First-principles data

With r2SCAN+rVV10 shifted to the HSE06 gap, we obtain for FrTlS (Pnma) a RI (long-wavelength limit) of 2.37, an electronic part of the relative permittivity (εel) of 5.59, a 589 nm refractive index of 2.57, an optical birefringence (λ → ∞) of 0.050, a double refraction for 589 nm light of 0.054 and an E_onset (direct absorption, α = 1/μm) of 2.89 eV.

Calculations on NaYNiWO6 (P21) with r2SCAN+U shifted to the HSE06 gap yield a RI (long-wavelength limit) of 2.11, an electronic part of the relative permittivity (εel) of 4.44, a 589 nm refractive index of 2.17, an optical birefringence (λ → ∞) of 0.052, a double refraction for 589 nm light of 0.062 and a constringence of 25.

With r2SCAN shifted to the HSE06 gap, we obtain for K3ScSi2O7 (P63/mmc) a RI (long-wavelength limit) of 1.64, an electronic part of the relative permittivity (εel) of 2.69, a 589 nm refractive index of 1.66, an optical birefringence (λ → ∞) of 0.000, a double refraction for 589 nm light of 0.000 and a constringence of 54.

With r2SCAN shifted to the HSE06 gap, we obtain for KNaBeH4 (P63) a RI (long-wavelength limit) of 1.58, an electronic part of the relative permittivity (εel) of 2.50, a 589 nm refractive index of 1.61, an optical birefringence (λ → ∞) of 0.004, a double refraction for 589 nm light of 0.005 and a constringence of 29.

With r2SCAN shifted to the HSE06 gap, we obtain for Cu2ZnO3 (Pmmn) a RI (long-wavelength limit) of 2.39, an electronic part of the relative permittivity (εel) of 5.72, a 589 nm refractive index of 2.55, an optical birefringence (λ → ∞) of 0.715, a double refraction for 589 nm light of 0.932 and a constringence of 11.

Calculations on CaAlIO6 (P-31c) with r2SCAN shifted to the HSE06 gap yield a RI (long-wavelength limit) of 1.78, an electronic part of the relative permittivity (εel) of 3.15, a 589 nm refractive index of 1.80, an optical birefringence (λ → ∞) of 0.049, a double refraction for 589 nm light of 0.053 and a constringence of 50.

Calculations on Mn2O(PO4) (Pnnm) with r2SCAN+U shifted to the HSE06 gap yield a RI (long-wavelength limit) of 1.95, an electronic part of the relative permittivity (εel) of 3.79, a 589 nm refractive index of 2.06, an optical birefringence (λ → ∞) of 0.377, a double refraction for 589 nm light of 0.525 and an E_onset (direct absorption, α = 1/μm) of 1.78 eV.

Calculations on Rb3DyY2Se6 (C2/m) with r2SCAN+rVV10 shifted to the HSE06 gap yield a RI (long-wavelength limit) of 2.25, an electronic part of the relative permittivity (εel) of 5.07, a 589 nm refractive index of 2.39, an optical birefringence (λ → ∞) of 0.098, a double refraction for 589 nm light of 0.135 and a constringence of 12.

Calculations on C12H36AlCl3O6S6 (R-3) with r2SCAN+rVV10 shifted to the HSE06 gap yield a RI (long-wavelength limit) of 1.65, an electronic part of the relative permittivity (εel) of 2.71, a 589 nm refractive index of 1.67, an optical birefringence (λ → ∞) of 0.014, a double refraction for 589 nm light of 0.015 and a constringence of 50.

With r2SCAN shifted to the HSE06 gap, we obtain for AgCd2GaS4 (I-42m) a RI (long-wavelength limit) of 2.35, an electronic part of the relative permittivity (εel) of 5.50, a 589 nm refractive index of 2.56, an optical birefringence (λ → ∞) of 0.030, a double refraction for 589 nm light of 0.056 and an E_onset (direct absorption, α = 1/μm) of 2.22 eV.

With r2SCAN shifted to the HSE06 gap, we obtain for Ga3SiCN3 (Pm) a RI (long-wavelength limit) of 2.28, an electronic part of the relative permittivity (εel) of 5.18, a 589 nm refractive index of 2.34, an optical birefringence (λ → ∞) of 0.037, a double refraction for 589 nm light of 0.042 and a constringence of 30.

With r2SCAN shifted to the HSE06 gap, we obtain for CsNbN2 (Fd-3m) a RI (long-wavelength limit) of 2.46, an electronic part of the relative permittivity (εel) of 6.07, a 589 nm refractive index of 2.75, an E_onset (direct absorption, α = 1/μm) of 2.59 eV, a calculated onset energy in excess of the band gap Eg of 0.02 eV and an E_onset (direct absorption, α = 10/μm) of 2.87 eV.

With r2SCAN+U shifted to the HSE06 gap, we obtain for Cs2KMnF6 (I4/mmm) a RI (long-wavelength limit) of 1.51, an electronic part of the relative permittivity (εel) of 2.28, a 589 nm refractive index of 1.52, an optical birefringence (λ → ∞) of 0.042, a double refraction for 589 nm light of 0.045 and a constringence of 71.

With r2SCAN shifted to the HSE06 gap, we obtain for CsAg2(SeO3)2 (P-1) a RI (long-wavelength limit) of 2.80, an electronic part of the relative permittivity (εel) of 7.85, a 589 nm refractive index of 1.84, an optical birefringence (λ → ∞) of 2.024, a double refraction for 589 nm light of 0.587 and an E_onset (direct absorption, α = 1/μm) of 0.79 eV.

With r2SCAN shifted to the HSE06 gap, we obtain for ErHPo (P-6m2) a RI (long-wavelength limit) of 3.20, an electronic part of the relative permittivity (εel) of 10.2, a 589 nm refractive index of 3.70, an optical birefringence (λ → ∞) of 0.216, a double refraction for 589 nm light of 0.235 and an E_onset (direct absorption, α = 1/μm) of 2.23 eV.

With r2SCAN+rVV10 shifted to the HSE06 gap, we obtain for C8H8N2Br2 (C2/m) a RI (long-wavelength limit) of 1.72, an electronic part of the relative permittivity (εel) of 2.97, a 589 nm refractive index of 1.75, an optical birefringence (λ → ∞) of 0.266, a double refraction for 589 nm light of 0.290 and a constringence of 41.

Calculations on Ba2Gd(CO3)2F3 (Pbcn) with r2SCAN shifted to the HSE06 gap yield a RI (long-wavelength limit) of 1.62, an electronic part of the relative permittivity (εel) of 2.62, a 589 nm refractive index of 1.63, an optical birefringence (λ → ∞) of 0.048, a double refraction for 589 nm light of 0.050 and a constringence of 86.

With r2SCAN+rVV10 shifted to the HSE06 gap, we obtain for K2CeDySe4 (P2/m) a RI (long-wavelength limit) of 2.10, an electronic part of the relative permittivity (εel) of 4.40, a 589 nm refractive index of 2.17, an optical birefringence (λ → ∞) of 0.106, a double refraction for 589 nm light of 0.126 and a constringence of 21.

Calculations on Mg(SH)Cl (P63mc) with r2SCAN+rVV10 shifted to the HSE06 gap yield a RI (long-wavelength limit) of 1.80, an electronic part of the relative permittivity (εel) of 3.24, a 589 nm refractive index of 1.83, an optical birefringence (λ → ∞) of 0.009, a double refraction for 589 nm light of 0.006 and a constringence of 39.

Calculations on CoOs(NH3)6(SCN)6 (P-1) with r2SCAN+rVV10 shifted to the HSE06 gap yield a RI (long-wavelength limit) of 1.98, an electronic part of the relative permittivity (εel) of 3.94, a 589 nm refractive index of 2.08, an optical birefringence (λ → ∞) of 0.264, a double refraction for 589 nm light of 0.323 and an E_onset (direct absorption, α = 1/μm) of 1.62 eV.

With r2SCAN+U+rVV10 shifted to the HSE06 gap, we obtain for α-chromium oxyhydroxide (R3m) a RI (long-wavelength limit) of 1.97, an electronic part of the relative permittivity (εel) of 3.88, a 589 nm refractive index of 2.01, an optical birefringence (λ → ∞) of 0.053, a double refraction for 589 nm light of 0.061 and a constringence of 37. Experiment gives CrO(OH) (phase not stated) a refractive index of 1.975 (at 589 nm, along c).

Calculations on Ba2PdTeO6 (C2/m) with r2SCAN shifted to the HSE06 gap yield a RI (long-wavelength limit) of 2.08, an electronic part of the relative permittivity (εel) of 4.32, a 589 nm refractive index of 2.17, an optical birefringence (λ → ∞) of 0.062, a double refraction for 589 nm light of 0.072 and an E_onset (direct absorption, α = 1/μm) of 2.62 eV.

Calculations on C9H10CoO9 (P-1) with r2SCAN+U+rVV10 shifted to the HSE06 gap yield a RI (long-wavelength limit) of 1.73, an electronic part of the relative permittivity (εel) of 2.99, a 589 nm refractive index of 1.77, an optical birefringence (λ → ∞) of 0.286, a double refraction for 589 nm light of 0.328 and a constringence of 23.

With r2SCAN+rVV10 shifted to the HSE06 gap, we obtain for BOS (P1) a RI (long-wavelength limit) of 2.04, an electronic part of the relative permittivity (εel) of 4.16, a 589 nm refractive index of 2.13, an optical birefringence (λ → ∞) of 0.709, a double refraction for 589 nm light of 0.843 and an E_onset (direct absorption, α = 1/μm) of 3.32 eV.